First-principles data

MgLaCu2 (Fm-3m, #225), +3.6% (111) biaxial strain by HSE06 (remark: doubtful) → strain energy 7.655 meV/atom
SrYZn (P4/nmm, #129) by PBEsol → incompressibility 31 GPa